DFT results

* the gas-phase reaction Sc(NEtMe)3 → Sc(NHMe)(NEtMe)2 + C2H4: ωB97M-V//PBE0-D3(BJ) (remark: not checked against measurements) 298 K reaction enthalpy 81.1 kJ/mol, reaction free energy at 298 K and 1 bar 29 kJ/mol, reaction free energy at 500 K and 1 bar -8 kJ/mol, reaction free energy at 700 K and 1 bar -44 kJ/mol
* dissociation of [VF₅(OH)]⁻ into [VOF₅]²⁻ and H⁺ in water: LC-ωPBE-D3(BJ)/SMD//B3LYP-D4 with no outer waters and a literature proton hydration energy (remark: the same calculation in ωB97M-V/SMD missed its lab check; the method's mean absolute error on like measurements is 4.1 log units) acid ionization constant (pK_a) at 25 °C -9.3
* clean molybdenum (110) surface, reaction [C4H9S]* + Ru(tmm)(CO)3 → [C4H9S]Ru(tmm)(CO)2* + CO (Ru(tmm)(CO)3 = tricarbonyl(trimethylenemethane)ruthenium) at a full inhibitor layer of butanethiol (bound by BuSH → C4H9S* + ½ H2; 5.9 per nm²), less one molecule per cell,, 1.54 nm² supercell: rev-vdW-DF2//r2SCAN+rVV10 (remark: not checked against measurements) reaction energy with the products still adsorbed, referenced to the separated reactants 0.25 eV
* [1-10] symmetric tilt grain boundary with (334) boundary plane in C11b WSi₂: DFT-PBEsol (remark: not checked against measurements) work of separation, W_sep 3.50 J/m^2